Computed values

compound & system & functional & remark & electron optical mass [m₀] & unscreened Drude plasma energy [eV] \\
\hline
rhombohedral InGaZnO$_4$ (R3m) with B substituting for 25% of the Zn (3.1×10²¹ dopants per cm³) & layered Ga/Zn ordering, periodically repeated neutral impurities of C$_s$ symmetry, r2SCAN lattice of the pure host crystal, spin-orbit coupling not included & HSE06 on r2SCAN geometries & this method missed its lab check; the host is distorted throughout the cell; another form is close in energy, and other methods may prefer it & 0.638 & 2.58 \\
Bi-substituted ZnO (P63mc, Zn-site dopant fraction 6.25%, dopant concentration 2.6×10²¹ cm⁻³) & neutral dopants in a periodic supercell, undoped r2SCAN lattice parameters, without SOC & r2SCAN & the same calculation in HSE06 missed its lab check; the mass is rough, as the band is strongly mixed & 0.736 & 2.23 \\
HfS2 (P-3m1) with Cl on 2.08% of the S sites (6.2×10²⁰ cm⁻³) & bulk layered crystal, periodic array of neutral dopants, at the undoped r2SCAN+rVV10 lattice, no spin-orbit coupling & LAK on r2SCAN+rVV10 geometries & the same calculation in HSE06 missed its lab check & 0.762 & 1.06 \\